DFT results

* Ba2TiO3(O2) (P212121), (100) face: r2SCAN surface energy 0.71 J/m²
* VPt8 (I4/mmm), (211) face: r2SCAN surface energy 2.12 J/m²